First-principles data

Task: estimate the r2SCAN meta-GGA result for a (110)-oriented surface of Bi1 Cu3 S4 in I-42m (outermost layer S, subsurface 2 Cu and, on the other side, outermost layer BiCuS2, subsurface S).
Answer: average surface energy of the two slab faces 0.32 J m-2 and mean tensile surface stress averaged over in-plane directions 0.5 N/m

Q: What does r²SCAN+rVV10 give for a (001)-oriented surface of Co1 Tb6 Te2 in Pmc21 (outermost layer half a layer of Tb, subsurface Tb and Tb and, on the other side, outermost layer half a layer of Tb, subsurface Tb and Te)?
A: The average surface energy of the two slab faces is 1.05 J m-2 and the mean tensile surface stress averaged over in-plane directions is 0.6 N/m.

Q: What does r2SCAN meta-GGA give for the (001) surface of Sc8CoNi2 in C2/m (ending in half a plane of Sc over ScNi and, on the other side, ending in half a plane of Sc over Sc and Co)?
A: The average surface energy of the two slab faces is 1.52 J m-2 and the mean tensile surface stress averaged over in-plane directions is 1.6 N/m.

Q: What does r2SCAN meta-GGA give for a (111)-oriented surface of Ge1 Sb1 V6 in Pm-3 (outermost layer Ge, subsurface 3 V and, on the other side, outermost layer 3 V, subsurface Sb)?
A: The average surface energy of the two slab faces is 2.30 J m-2 and the mean tensile surface stress averaged over in-plane directions is 1.0 N/m.